Computed values

We ran rev-vdW-DF2//r2SCAN+rVV10 on the reaction Si2H6(g) → SiH3* + SiH3* (dissociative adsorption) at two neighbouring rebonded atoms at a step's foot (bare Ge and bare Ge) on stepped Si(001)-(2×1) with rebonded SB steps, H-terminated except at the reaction site (4.73 nm² cell) (remark: r2SCAN+rVV10 missed its lab check on barriers) and found that its activation barrier from the adsorbed state is 0.33 eV, its transition state energy with respect to the isolated reactants is -0.28 eV, its Ea,rev is 1.96 eV and its overall barrier height, largest energy difference between any state and a later, higher one is 0.33 eV.
When the reaction N-H* + Si(nPr)(OMe)3 → N-Si(nPr)(OMe)2* + MeOH (first ligand exchange) on β-Si3N4(0001) with 6.0 surface NH2 and 6.0 surface NH species per square nanometre (1.50 nm² cell) is calculated with r2SCAN+rVV10 (remark: this method missed its lab check on barriers; a higher saddle may lie on the way), the activation barrier from the adsorbed state is 1.12 eV, the transition state energy with respect to the isolated reactants is 0.36 eV, the reverse barrier from the adsorbed products is 0.89 eV and the overall activation energy, largest rise from any state to a later one, with desorption included is 1.12 eV.
We ran RPBE//r2SCAN+rVV10 on the reaction O-Hf(MeCp)2(OMe)* + H2O → O-Hf(MeCp)(OH)(OMe)* + MeCpH (co-reactant's ligand exchange; following O-H* + Hf(MeCp)2Me(OMe) → O-Hf(MeCp)2(OMe)* + CH4; the grafted Hf is bonded to one O of the surface) on α-cristobalite SiO2(101) surface with a single-silanol density of 4.9 nm⁻² (1.63 nm² cell) (remark: r2SCAN+rVV10 missed its lab check on barriers; a higher saddle may lie on the way) and found that its activation barrier from the adsorbed state is 1.08 eV, its transition state energy with respect to the isolated reactants is 0.71 eV, its reverse barrier from the adsorbed products is 1.27 eV and its overall activation energy, largest rise from any state to a later one, with desorption included is 1.15 eV.
When the reaction SiF4(g) → SiF3* + F* (dissociative adsorption) at two bonded surface atoms (bare Si and bare Si) on otherwise H-covered Si(110) (1.25 nm² cell) is calculated with HSE06-D3(BJ)//r2SCAN+rVV10 (remark: r2SCAN+rVV10 missed its lab check on barriers), the Ea (from the adsorbed state) is 0.54 eV, the ETS relative to the separated reactants is 0.26 eV, the Ea,rev is 2.19 eV and the largest energy rise from any state to any later state along the reaction coordinate is 0.54 eV.
When the reaction BuSH → C4H9S* + H* (by C-H scission; BuSH = butanethiol) on bare Ir(111) (1.02 nm² cell) is calculated with rev-vdW-DF2//r2SCAN+rVV10 (remark: r2SCAN+rVV10 missed its lab check on barriers), the Ea from the adsorbed state is 0.78 eV and the TS energy relative to separated reactants is -0.87 eV.
We ran ωB97M-V//r2SCAN+rVV10 on the reaction MoF6 → MoF5* + F* (with one of the surface's O pulled off it and onto the Mo in the product's settled form) on OH-terminated amorphous Ta2O5 (4.7 OH nm⁻²) (1.27 nm² cell) (remark: r2SCAN+rVV10 missed its lab check on barriers; includes a surface proton's move; one patch of a glass that a learned potential made; the slab has a lower form) and found that its Ea from the adsorbed state is 0.54 eV.
When the reaction toluidine → C7H8N* + H* (by C-H scission, on the surface's metal atoms; toluidine = p-toluidine) on bare TiN(100) slab (1.16 nm² cell) is calculated with RPBE//r2SCAN+rVV10 (remark: r2SCAN+rVV10 missed its lab check on barriers), the Ea from the adsorbed state is 1.57 eV and the TS energy relative to separated reactants is 1.86 eV.
We ran r2SCAN on r2SCAN+rVV10 geometries on the reaction Si-H + NH3 → Si-NH2 + H2 of one molecule with one Si-H bond in hydrogenated amorphous silicon carbonitride (SiCN:H) with 39% H (modelled as Si36N22C28H54) (at one 1.49 Å bond picked as typical, with the attacked Si bonded to 2 H and 2 C, and the leaving H to 1 Si) (remark: barely checked against measurements; the glass is a bond-switching model; probably about 0.2 eV too low, to judge by coupled cluster on molecules) and found that its Ea (from the molecule's lowest state next to the bond) is 2.02 eV.
We ran ωB97M-V//r2SCAN+rVV10 on the reaction PH3 → PH2* + H* on Ge(100)-(2×1), with one H on each dimer atom (1.28 nm² cell) (remark: r2SCAN+rVV10 missed its lab check on barriers) and found that its Ea from the adsorbed state is 1.67 eV and its TS energy relative to separated reactants is 1.36 eV.
When the reaction N-H* + SiMe2(NMe2)2 → N-SiMe2(NMe2)* + HNMe2 (SiMe2(NMe2)2 = bis(dimethylamino)dimethylsilane) on AlN(0001) fully covered by NH2 and NH3 in a 3:1 ratio, one per top Al site (1.00 nm² cell) is calculated with optB88-vdW//r2SCAN+rVV10 (remark: r2SCAN+rVV10 missed its lab check on barriers; the polar slab has an unscreened field), the Ea from the adsorbed state is 2.49 eV and the TS energy relative to separated reactants is 1.73 eV.
When the reaction SiH4(g) → SiH3* + H* (dissociative adsorption; SiH3 goes to the P atom and H to the Ge atom) at the two atoms of one dimer (bare Ge and bare P) on clean Ge(001)-2×1 (2.56 nm² cell) is calculated with r2SCAN+rVV10 (remark: this method missed its lab check on barriers), the activation barrier from the adsorbed state is 0.52 eV, the transition state energy with respect to the isolated reactants is 0.11 eV, the Ea,rev is 1.43 eV and the overall barrier height, largest energy difference between any state and a later, higher one is 0.52 eV.
When the reaction SiHCl3(g) → SiCl3* + H* (dissociative adsorption) at two neighbouring top atoms (bare C and bare C) on otherwise H-covered (000-1) surface of 4H-SiC (0.98 nm² cell) is calculated with HSE06-D3(BJ)//r2SCAN+rVV10 (remark: r2SCAN+rVV10 missed its lab check on barriers; a barrierless path may exist; a spin crossing wasn't calculated), the activation barrier from the adsorbed state is 0.05 eV, the transition state energy with respect to the isolated reactants is -0.55 eV, the Ea,rev is 4.31 eV and the overall barrier height, largest energy difference between any state and a later, higher one is 0.05 eV.
We ran optB88-vdW//r2SCAN+rVV10 on the reaction [C4H9N]H* + RuO4 → [C4H9N]ORuO2(OH)* at a full inhibitor layer of butylamine (bound by BuNH2 → C4H10N* + ½ H2; 6.1 per nm²) on clean Cu(111) surface (1.48 nm² cell) (remark: not checked against measurements; an unconfirmed saddle; the adsorbed precursor is ionized, so this holds only at about one per cell) and found that its Ea from the adsorbed state is 1.31 eV.
When the reaction OH* + aniline → NHPh* + H2O (surface group's replacement) on hydroxylated MgO(111), 13.1 bridging OH/nm² (0.91 nm² cell) is calculated with r2SCAN+rVV10 (remark: not checked against measurements; a lower path may exist; the product isn't quite the equation's), the activation barrier from the adsorbed state is 2.64 eV, the transition state energy with respect to the isolated reactants is 2.05 eV and the reverse barrier from the adsorbed products is 0.13 eV.
We ran optB88-vdW//r2SCAN+rVV10 on the reaction HfCp(OMe)3 → Hf(C5H5)(OMe)2* + OMe* (with one of the surface's OH pulled off it and onto the Hf; HfCp(OMe)3 = (cyclopentadienyl)trimethoxohafnium) on hydroxylated m-ZrO2(-111), bridging OH coverage 4.5 nm⁻² (1.33 nm² cell) (remark: r2SCAN+rVV10 missed its lab check on barriers; includes a rearrangement of the surface) and found that its Ea from the adsorbed state is 1.14 eV.
We ran HSE06-D3(BJ)//r2SCAN+rVV10 on the reaction SiH4(g) → SiH3* + H* (dissociative adsorption; SiH3 goes to the N atom and H to the Ga atom) at two bonded surface atoms (bare Ga and bare N) on clean GaN(10-10) (1.32 nm² cell) (remark: r2SCAN+rVV10 missed its lab check on barriers) and found that its activation barrier from the adsorbed state is 0.13 eV, its transition state energy with respect to the isolated reactants is -0.44 eV, its Ea,rev is 2.22 eV and its overall barrier height, largest energy difference between any state and a later, higher one is 0.13 eV.